pseudomorphic Re on Ag(100) by DFT-PBEsol (remark: the same calculation in r2SCAN+rVV10 missed its lab check on wetting) => energy per atom to add monolayer 1 from the unstrained bulk metal (negative if it wets) 2.93 eV, energy per atom to add monolayer 2 from the unstrained bulk metal -0.85 eV, energy per atom to add monolayer 3 from the unstrained bulk metal 0.63 eV, change in surface energy from the first monolayer, against the bulk metal 5.71 J/m², binding energy per atom of the first monolayer against free atoms (positive if bound) 5.86 eV, energy per atom to bury the first monolayer under the substrate's top layer -0.93 eV
amorphous In-Ga-O with In:Ga = 1:2, nearest metal to an H on metal at interstitial H (charge -1) by HSE06 on r2SCAN geometries (remark: such values missed their lab check; a learned potential made the glass; some sites include a lasting rearrangement of the glass; most sites probably have a lower form) => size of the quadrupole coupling C_Q of ⁷¹Ga (mean over 4 sites where that is Ga) 20.9 MHz, size of the quadrupole coupling C_Q of ⁷¹Ga (lowest of 4 sites where that is Ga) 10.7 MHz, size of the quadrupole coupling C_Q of ⁷¹Ga (highest of 4 sites where that is Ga) 30.4 MHz, scatter (1σ) of the size of the quadrupole coupling C_Q of ⁷¹Ga (over 4 sites where that is Ga) 8.8 MHz
B at the Σ3 (112)[1-10] CTB in BCC Mo, interstitial occupancy, solute areal density of 1.37×10¹⁴ cm⁻² by r2SCAN + Landauer transport (remark: this method missed its lab check on pure metals' clean boundaries; may not be converged) => specific resistance added to the clean boundary's 0.013 fΩ m², specific resistance 0.673 fΩ m², mean electron reflection probability 44.7 %, Landauer conductance per area 0.6638 ×10¹⁵ S/m²
neutral Ti atom interacting with a neutral Ag atom in vacuum, lowest electronic state found, relative to the separated-atom limit by scalar-relativistic MP2 (remark: not checked against measurements) => interaction energy (1.3 Å apart) 32.68 eV, interaction energy (1.4 Å apart) 20.80 eV, interaction energy (1.5 Å apart) 13.27 eV, interaction energy (1.6 Å apart) 8.485 eV, interaction energy (1.8 Å apart) 3.318 eV, interaction energy (2 Å apart) 0.679 eV
gas-phase dissociative electron attachment e⁻ + SiMe3(CF3) → SiMe2(CF3)⁻ + CH3 by r2SCAN-D4//ωB97X-D3(BJ) (remark: not checked against measurements) => thermochemical threshold energy at 0 K 2.15 eV
B1 MgO, (111)-oriented single-domain R-3m film, misfit strain um = -2%, pseudocubic axes ordered a ≤ b ≤ c, 0 K, fixed-strain boundary conditions by r2SCAN+rVV10 with PBEsol's Born charges and ε∞ (remark: not checked against measurements; r2SCAN+rVV10 misses the rise in permittivity seen in real (Be,Mg)O films) => permittivity between fields of ±1 MV/cm (normal to the film) 8.65, polarization induced by 1 MV/cm (normal to the film) 0.68 μC/cm², energy density stored at 1 MV/cm (normal to the film) 0.34 J/cm³
bare (111) face of copper, H2O adsorbed on a full inhibitor layer of pivalic acid (bound by tBuCOOH → C5H9O2* + ½ H2; 3.4 per nm²), cell footprint 1.48 nm² by r2SCAN+rVV10 => change in the cell's dipole moment on adsorption (positive if its positive end points outward) 0.15 e Å, change in work function on adsorption -0.18 eV, zero-point correction to the adsorption energy 0.12 eV, harmonic entropy of adsorption (250 °C, 1 bar) -157 J/(mol K)
a-Al2O3 slab with 7.2 surface OH per nm², reaction O-[C4H12NSi]* + Mo(NtBu)2(NMe2)2 → O-Mo(NtBu)2(NMe2)* + [C4H12NSi]NMe2 (Mo(NtBu)2(NMe2)2 = bis(tert-butylimido)bis(dimethylamido)molybdenum) at a full inhibitor layer of bis(dimethylamino)dimethylsilane (bound by SiMe2(NMe2)2 + H* → SiC4H12N* + C2H7N; 1.8 per nm²), cell footprint 1.11 nm² by optB88-vdW//r2SCAN+rVV10 (remark: not checked against measurements; one patch of a glass that a learned potential made; the slab has a lower form) => reaction energy (from the separated reactants to the adsorbed products) 2.37 eV
amorphous SiO2 with 4.1 OH per nm², bis(cyclopentadienyl)ruthenium adsorbed on a full inhibitor layer of acetic acid (bound by AcOH + OH* → C2H3O2* + H2O; 3.4 per nm²), 1.45 nm² cell by HSE06-D3(BJ)//r2SCAN+rVV10 (remark: not checked against measurements; one patch of a glass that a learned potential made; the slab has a lower form) => molecular adsorption energy (negative if bound) -0.70 eV
diamond cubic elemental silicon, substitutional B adjacent to substitutional Pt, charge 0, spin 1/2, about C3v symmetry, nucleus: Si with 4 Si at 2.36 to 2.37 Å, 5.77 Å from the atom with the most spin, mean of 3 alike by PBEsol on HSE06 geometries => net spin on the atom (in its Voronoi cell) 0.011 electrons
nickel monoaluminide (NiAl) (Pm-3m), In at the Al position by LAK + defect scattering theory (remark: not checked against measurements) => residual resistivity in the dilute limit 0.390 μΩ cm per at.%
the reaction CH3C(O)CHC(CH2)O* → CH2C(O)CHC(CH2)O* + H* on Pt(111) by r2SCAN+rVV10//rev-vdW-DF2 (remark: not checked against measurements) => reaction energy (each species adsorbed separately) -0.27 eV